Computed values

crystal & symmetry & system & method & result \\
\hline
B1 ZnO & - & +3% (001) biaxial strain & rigid-ion Morse (force field) & strain energy 15.47 meV/atom; mean in-plane stress σ∥ (positive = tensile) 8.354 GPa \\
monoclinic VLiO₃ & - & +3% axial strain along [001] at fixed cross-section & DFT (PBEsol) & strain energy 3.194 meV/atom; applied uniaxial stress (σ > 0 for tension) 3.274 GPa \\
tetragonal ordered ZnS₀.₈Se₀.₂ & No. 119 & +2.4% (001) biaxial strain & PET-OMat-S (machine-learned potential) & strain energy 6.178 meV/atom; mean in-plane stress σ∥ (positive = tensile) 1.925 GPa \\
tetragonal SnHg₂Se₄ & No. 82 & -3% (001) biaxial strain & MACE-MPA-0+D3(BJ) (machine-learned potential) & strain energy 7.683 meV/atom; mean in-plane stress σ∥ (positive = tensile) -1.503 GPa \\
Cd3Zn3STe5 & Cm & -0.5% biaxial strain in the (001) plane & Stillinger-Weber (force field) & strain energy 0.427 meV/atom; mean in-plane stress σ∥ (positive = tensile) -0.471 GPa \\
wurtzite AlN & P63mc & +3.38% shear strain between [1-100] and [0001] & DFT (PBEsol) & strain energy 4.157 meV/atom; shear stress 3.767 GPa \\
monoclinic Ni₃Pt₃Ge₂Si & No. 6 & -4.5% (001) biaxial strain & PET-OMat-S (machine-learned potential) & strain energy 35.37 meV/atom; mean in-plane stress σ∥ (positive = tensile) -9.895 GPa \\
Fe7Co & Cmmm & +1.2% shear strain between [010] and [001] & PET-OMat-S (machine-learned potential) & strain energy 0.281 meV/atom; shear stress 0.674 GPa \\